Crystal	Symmetry	System	Theory	Remark	Result	measured
LiICl2	P63/mmc, No. 194	-	PBEsol+D3(BJ)	-	formation energy from the elements -1.2 eV/atom	-
Lu2B	Fm-3m, No. 225	-	HSE03	-	speed of sound (shear waves, polycrystal) 2.078 km/s; Debye characteristic temperature from elastic data 251.9 K	-
BiCu2Tl	Pmmn, No. 59	-	WC	-	DOS within ~0.2 eV of E_F 0.380 states/eV per atom	-
Al3InSbAs3	Pm, No. 6	-	AM05	-	calculated direct gap E_g,dir 0.630 eV	-
BiInO4	Cmmm, No. 65	(001) in-plane biaxial strain of -1.5%	r²SCAN	-	maximum first-shell bond length around oxygen 2.150 Å; ε_zz (z normal to the (001) plane) 1.199 %	-
Rb2AsOF5	I4mm, No. 107	(110) in-plane biaxial strain of -1%	PBEsol	without LO-TO splitting	maximum zone-center phonon frequency (no LO-TO splitting) 848 1/cm	-
CuAgInPd	P4mm, No. 99	-	optB88-vdW	-	average volume per atom 17 A^3/atom	-
InSc2N3	P-3m1, No. 164	(0001) in-plane biaxial strain of -1.2%	GW (G0W0@r²SCAN)	-	calculated direct gap E_g,dir 3.268 eV	-
Cu2Ga2Se3S	C2	at 4 GPa	B1WC	-	average volume per atom 20 A^3/atom	-
In3Ga2As2Bi3	R3m	on the lattice of In3Ga2As2Sb3	PBEsol	-	calculated E_gap 0.0 eV	-
α-Sn	Fd-3m	+2% biaxial strain in the (111) plane	PET-MAD-S 1.6 (machine-learned potential)	-	strain energy per atom 7.216 meV per atom; mean biaxial stress (tension positive) 1.572 GPa	-
Pt2Mo	I4/mmm, No. 139	at the lattice parameters of TaPt2	HSE06	-	DOS within ~0.2 eV of E_F 0.381 states/eV per atom; average electron speed at the Fermi level 2.817 10⁵ m/s	-
Ga6InSb7	R3m, No. 160	-	PBEsol	-	Hill-averaged shear modulus G_H 27.95 GPa; VRH Young's modulus 70.61 GPa; elastic stiffness coefficient c11 90.18 GPa; elastic stiffness coefficient c12 30.95 GPa; elastic stiffness coefficient c13 26.80 GPa; elastic stiffness coefficient c33 97.89 GPa	-
Na2SiSO6	R3, No. 146	-	r²SCAN+D3(BJ)	-	calculated direct gap E_g,dir 5.245 eV	-
CuSc4Mg3	P4/mmm, No. 123	-	HSE06	-	calculated E_gap 0.0 eV	-
YGe3	Cmcm, No. 63	(010) in-plane biaxial strain of +2.4%	HSE06	-	calculated E_gap 0.0 eV	-
VCa2AsO7	Cm, No. 8	ε = +1% along [100], all other strain components zero	HSE06	-	calculated direct gap E_g,dir 5.402 eV	-
Ga2AlNAs2	I-4m2	at 5 GPa	SOGGA11	-	average volume per atom 18 A^3/atom	-
shcherbinaite (divanadium pentoxide)	-	-	HSE06	doubtful: it relaxed to a cell whose proportions differ from the given one's by over 8%	lowest zone-center optical phonon frequency (negative if imaginary) 55.17 1/cm	-
ordered Sc0.2Al0.8N	I-4m2, No. 119	-0.75% [100] uniaxial strain	PBEsol	without LO-TO splitting	maximum zone-center phonon frequency (no LO-TO splitting) 818 1/cm	-
NbWSiP	Imm2	-	PBEsol	-	formation energy from the elements -0.6 eV/atom	-
BiSeCl	R3m	-	PBEsol+D3(BJ)	-	formation energy from the elements -0.7 eV/atom	-
Ni5Mo	P-62m, No. 189	-	HSE06	-	average volume per atom 11 A^3/atom	-
Cr4MnNiSe8	F-43m, No. 216	-	r²SCAN	doubtful: the run may have ended in a false, metastable or unconverged electronic or spin state	DOS within ~0.4 eV of E_F 0.279 states/eV per atom; spin polarization ratio near the Fermi energy 96.53 %	-
Ga5InAs6	P31m, No. 157	+1.5% [11-20] uniaxial strain	PBEsol	doubtful: the gap is so narrow that the bands may be crossed or inverted	calculated direct gap E_g,dir 0.085 eV	-
CoAg2SnTe4	I-42m	-	SevenNet-l3i5 (machine-learned potential)	not the ground state	compression modulus 40 GPa	-
LiMn3S4F2	P-3m1	-	PBEsol+SOC	-	DOS within ~0.2 eV of E_F 0.383 states/eV per atom; largest atomic spin magnetic moment 4.144 μB; magnitude of the largest atomic orbital magnetic moment 0.002 μB	-
wurtzite beryllium telluride	P63mc, No. 186	(11-20) in-plane biaxial strain of -0.75%	HSE06	-	calculated direct gap E_g,dir 3.510 eV; strain energy per atom 1.166 meV per atom; mean biaxial stress (tension positive) -1.086 GPa	unstrained BeTe (F-43m): smallest direct gap 4.1 eV (298 K)
Al4SeS3Cl4	P1, No. 1	-	MACE-MPA-0+D3(BJ) (machine-learned potential)	-	formation energy from the elements -1.4 eV/atom	-
CsZnTlF4	I4mm	+2% uniaxial strain along [001]	HSE06+BSE	-	E_B of the lowest-lying direct exciton 0.977 eV; energy of the first bright exciton 4.783 eV; refractive index at 589 nm including excitonic effects 1.822	-
InLuLiCa	F-43m, No. 216	-	HSE06	-	elastic stiffness coefficient c44 40.74 GPa; Hill-averaged Poisson ratio 0.200; polycrystalline longitudinal sound velocity 3.886 km/s; speed of sound (shear waves, polycrystal) 2.379 km/s; Debye characteristic temperature from elastic data 262.6 K	-
AgPtSrGe2	I-4m2, No. 119	-	HSE06	-	calculated E_gap 0.0 eV	-